Calculated properties

Pb3CdSSe3 (Imm2) (+1% uniaxial strain along [100]) was studied in mTASK, where its hole effective mass mh* harmonically averaged over directions equals 0.261 m_e.

Within r²SCAN, Mg₂Cd₃S₂Te₃ (R3m, no. 160) (in the Mg₂Zn₃S₂Te₃ lattice) is found to have a hole effective mass mh* harmonically averaged over directions of 0.357 m_e.

In₂GaAl₂BAs₆ (P1, no. 1) (ordered P1 structure with 60% unlike-atom pairs) was studied in r²SCAN, where its hole effective mass mh* harmonically averaged over directions equals 0.103 m_e and its relative energy vs. the Cm ordering with 30% heteroatomic pairs equals -0.787 meV/atom.

Li₂ZnSnS₄ (P4̄2c, no. 112) was studied in r²SCAN, where its hole effective mass mh* harmonically averaged over directions equals 0.638 m_e.